{"compound": "HgZn2Mg3O6", "space_group": "C2, No. 5", "system": "(100) surface, 4.9 Å film", "method": "PBEsol", "average nearest-neighbor distance [Å]": 1.908, "distance between the top and bottom atomic planes of the slab [Å]": 3.724, "minimum interatomic distance [Å]": 1.840}
{"compound": "MnP-type PdSi", "space_group": "Pnma, No. 62", "system": "(100) surface, 11.1 Å film", "method": "PBEsol", "average nearest-neighbor distance [Å]": 2.408, "distance between the top and bottom atomic planes of the slab [Å]": 10.03, "minimum interatomic distance [Å]": 2.362}